* Cu2FeSiSe4 (Pmn21): MACE-MPA-0 (machine-learned potential) (remark: not the ground state) formation energy per atom -0.25 eV per atom
* B4P3Bi (I-42m, tetragonal): PBEsol formation energy per atom -0.03 eV per atom
* iron telluride (FeTe) (Cmcm, orthorhombic): r²SCAN (remark: doubtful: it includes the strain energy of another functional's geometry) formation energy per atom 0.27 eV per atom
* titanium iridium germanide (TiIr4Ge3) (I4/mmm, tetragonal): PET-OMat-S (machine-learned potential) formation energy per atom -0.23 eV per atom
* BiInSe3 (R3m): WC (remark: doubtful: it includes the strain energy of another functional's geometry) formation energy per atom -0.43 eV per atom
* hafnium vanadium carbide (HfV2C2) (R-3m, rhombohedral): RPA@r2SCAN formation energy per atom -0.60 eV per atom
* MgSn5Se6 (C2/m): SOGGA formation energy per atom -0.55 eV per atom
* Sc-Ag-Cu-Zn compound Sc4AgCu2Zn (R-3m, rhombohedral): HSE06 formation energy per atom -0.30 eV per atom
* Tl2WBr6 (Fm-3m): PBEsol formation energy per atom -0.72 eV per atom
* In4Ga2N3As3 (P3m1, trigonal): PET-OMat-S (machine-learned potential) formation energy per atom 0.09 eV per atom
* strontium titanium niobium oxide (Sr2TiNbO6) (C2/m, monoclinic): SOGGA formation energy per atom -3.09 eV per atom
* BaGaP2O8 (C2/m, monoclinic): LAK (remark: doubtful: it includes the strain energy of another functional's geometry) formation energy per atom -2.55 eV per atom